Calculated properties

| compound | space group | case | functional | remark | result |
|---|---|---|---|---|---|
| HfO2 | Pca21 | W on Hf's site, net spin 1 μB at charge +1 and 2 μB at charge 0 | HISS | from an extrapolated curve; such barriers missed their lab check, and real ones can be far lower | hole capture barrier Eb (classical, CCD, initial charge state q = 0) 2.09 eV |
| beta-Ga2O3 | C2/m | S on O's site, on the O site with 3 Ga neighbours at a mean 1.91 Å, net spin 1 μB at charge +1 and 0 μB at charge 0 | HISS | one charge is never the lowest (negative U); the host also self-traps holes; such barriers missed their lab check, and real ones can be far lower | hole capture barrier Eb (classical, CCD, initial charge state q = 0) 0.09 eV; Marcus hole-capture barrier, q = 0 0.06 eV |
| α-quartz O₂Si | P3₂21, No. 154 | defect pair of carbon on the silicon site and an interstitial hydrogen atom, total magnetic moment 1 μB for q = 0 and 0 μB for q = -1, metastable configuration at q = 0 | hybrid DFT (HSE06) | one charge is never the lowest (negative U); such barriers missed their lab check, and real ones can be far lower | classical electron-capture energy barrier from the crossing of the configuration-coordinate curves, initial charge 0 0.02 eV; Eb (Marcus), electron capture, q = 0 0.03 eV; Marcus hole-capture barrier, q = -1 0.36 eV |
| monoclinic O₂Zr | P2₁/c, No. 14 | platinum on the zirconium site, total magnetic moment 1 μB for q = -1 and 0 μB for q = -2, metastable configuration at q = -1 | hybrid DFT (HSE06) | one charge is never the lowest (negative U); such barriers missed their lab check, and real ones can be far lower | classical electron-capture energy barrier from the crossing of the configuration-coordinate curves, initial charge -1 0.96 eV; Eb (Marcus), electron capture, q = -1 0.96 eV |
| GaN | - | defect pair of cadmium on the gallium site and magnesium on the gallium site, M_tot = 1 μ_B at q = -1, M_tot = 0 μ_B at q = -2 | DD-r2SCAN | the pair isn't bound at some charges; from an extrapolated curve; such barriers missed their lab check, and real ones can be far lower | hole capture barrier Eb (classical, CCD, initial charge state q = -2) 0.62 eV |
| sinoite (N₂OSi₂) | - | copper on the silicon site, M_tot = 2 μ_B at q = -1, M_tot = 1 μ_B at q = -2 | HISS | such barriers missed their lab check, and real ones can be far lower | hole capture barrier Eb (classical, CCD, initial charge state q = -2) 1.66 eV; Marcus hole-capture barrier, q = -2 1.42 eV |
| GaInO₄Zn | P2/m, No. 10 | defect pair of tin on the indium site and a zinc-on-gallium antisite defect, cation-ordered model, 6-fold O-coordinated In site, mean neighbour distance 2.19 Å, spin moment 1 μB at charge +1 and 0 μB at charge 0 | HISS | such barriers missed their lab check, and real ones can be far lower | classical electron-capture energy barrier from the crossing of the configuration-coordinate curves, initial charge +1 0.62 eV; Eb (Marcus), electron capture, q = +1 0.79 eV; hole capture barrier Eb (classical, CCD, initial charge state q = 0) 0.01 eV; Marcus hole-capture barrier, q = 0 0.02 eV |
| α-Al₂O₃ | R-3c, No. 167 | lithium on the aluminum site, M_tot = 0 μ_B at q = 0, M_tot = 1 μ_B at q = -1 | hybrid DFT (HSE06) | one vibration describes it poorly; from an extrapolated curve; such barriers missed their lab check, and real ones can be far lower | hole capture barrier Eb (classical, CCD, initial charge state q = -1) 0.47 eV |